Calculated properties

SrMnGe (P4/nmm) by DFT-r2SCAN -> density ρ 4.94 g/cc, cohesive energy of the solid 3.54 eV/atom